Calculated properties

According to r2SCAN+D3(BJ), Sn2SSe3 (space group Pmn21, #31) (remark: doubtful) has a hole mass (harmonic mean over directions) of 0.487 m_e. At the HSE06 level, a (001)-oriented surface of AgAuTe (space group C2/m, #12) (film thickness 16.7 Å) shows a work function of 5.14 eV.